DFT results

Q: What does DFT-PBEsol give for Th2FeReB8 (space group Amm2)?
A: The volume is 10.6 Å³/atom.

Q: What does DFT-PBE give for YScN<sub>2</sub> (yttrium scandium nitride) (space group P4/mmm)?
A: The energy of formation is -1.74 eV/atom.

Task: estimate the r2SCAN+D3(BJ) result for ZrTiSi2 (space group Pmn21).
Answer: volume 15.9 Å³/atom

Task: estimate the DFT-PBEsol result for the (110) surface of Ti-Ru-Ni-Ga compound TiRuNiGa (space group P4mm) (4.3 Å film).
Answer: surface energy 1.85 J/m2

Task: estimate the DFT (LDA) result for Hf<sub>2</sub>TiN<sub>2</sub> (hafnium titanium nitride) (space group P2/m).
Answer: density of states within about 0.4 eV of the Fermi level 0.461 states/eV per atom

Q: What does DFT (LDA) give for a neutral vacancy on the Ir sublattice in Ir-Pt compound IrPt (space group R-3m) (32-atom cell)?
A: The mean outward shift of the defect site's first shell of neighbours is -0.024 Å and the largest shift of a host atom is 0.074 Å.

Task: estimate the DFT-PBE result for a neutral vacancy on the As sublattice (site 1 of 5) in In<sub>2</sub>Ga<sub>4</sub>As<sub>5</sub>Sb (space group P3m1) (36-atom cell, from the pure elements) (remark: doubtful: it includes the strain energy of another functional's geometry).
Answer: defect formation energy 2.78 eV

Task: estimate the HSE06@PBE result for neutral antisite S on the Se sublattice (next to 3 Cd and 1 Zn) in Cd<sub>3</sub>ZnS<sub>2</sub>Se<sub>2</sub> (space group P3m1) (32-atom cell).
Answer: calculated widest gap near the Fermi level 1.646 eV and calculated gap between filled and empty levels 1.646 eV

Q: What does vdW-DF-cx give for Cr substituting for Sn in TiSnSe4 (space group P3m1) (1 in 4) (remark: doubtful: it includes the strain energy of another functional's geometry)?
A: The substitution energy is -0.15 eV.

Q: What does PET-OMat-S (machine-learned potential) give for Ga3P2As (space group Imm2)?
A: The volume is 21.8 Å³/atom.

Q: What does DFT-PBEsol give for HfVB<sub>2</sub> (hafnium vanadium boride) (space group Pmn2<sub>1</sub>)?
A: The energy of formation is -0.75 eV/atom.

Q: What does DFT-PBE give for Fe2PtNi (space group C2/m)?
A: The energy of formation is -0.08 eV/atom.

Task: estimate the HSEsol result for a (110)-oriented chalcopyrite AgInSe<sub>2</sub> surface (space group I-42d) (10.9 Å film).
Answer: calculated smallest direct gap 1.804 eV
Experimentally, bulk AgInSe2 (chalcopyrite, I-42d) has a band gap of 1.24 eV (direct).

Task: estimate the optB88-vdW result for the (001) surface of Au-Ga compound AuGa (space group Pnma) (16.1 Å film) (remark: doubtful: it includes the strain energy of another functional's geometry).
Answer: surface energy 1.01 J/m2

Q: What does DFT-PBEsol give for B<sub>4</sub>N<sub>2</sub>AsP (space group Pm)?
A: The energy of mixing from B2NP and B2NAs in the R3m structure is 7.427 meV/atom.

Q: What does DFT-PBEsol give for a neutral vacancy on the Mg sublattice in Mg<sub>3</sub>CdO<sub>4</sub> (magnesium cadmium oxide) (space group Pm-3m) (32-atom cell)?
A: The mean outward shift of the defect site's first shell of neighbours is 0.174 Å and the largest shift of a host atom is 0.176 Å.

Task: estimate the DFT-PBEsol result for the (001) surface of MgC2 (space group I4/mmm) (8.4 Å film).
Answer: ionization energy 6.85 eV

Q: What does DFT-PBE give for the (001) surface of HfZrO<sub>4</sub> (hafnium zirconium oxide) (space group P2<sub>1</sub>/c) (8.0 Å film)?
A: The ionization energy is 6.34 eV.

Q: What does DFT-PBEsol give for a substitutional Ce impurity at the In site in rhombohedral In<sub>2</sub>O<sub>3</sub> (25% Ce) (remark: doubtful: the moment doesn't fit the electron count, so bands are partly filled on this k-mesh)?
A: The net spin moment of the cell is 0.712 μB and the largest spin moment on one atom is 0.636 μB.

Q: What does DFT-PBEsol give for HgGaAlO4 (space group R3m)?
A: The mean electron mass is 0.18 m_e.

Q: What does DFT-PBE give for the (010) surface of SnSi2Ge3 (space group Imm2) (6.1 Å film, hydrogen-capped)?
A: The electron affinity is 3.18 eV.

Q: What does DFT-PBEsol give for a (110)-oriented B2 CoFe surface (8.0 Å film) (remark: doubtful: it includes the strain energy of another functional's geometry)?
A: The surface energy is 3.20 J/m2.

Task: estimate the DFT-PBE result for the (11-20) surface of Cu2InScO4 (space group P-3m1) (6.6 Å film).
Answer: mean distance to the nearest neighbour 1.897 Å, distance between the film's outermost nuclei 5.144 Å and shortest distance between two atoms 1.833 Å

Q: What does r2SCAN+rVV10 give for a 2D sheet of NbMoSe<sub>4</sub> (niobium molybdenum selenide) (space group Cm) (1 layer) (remark: doubtful: it includes the strain energy of another functional's geometry)?
A: The energy of formation is -0.77 eV/atom.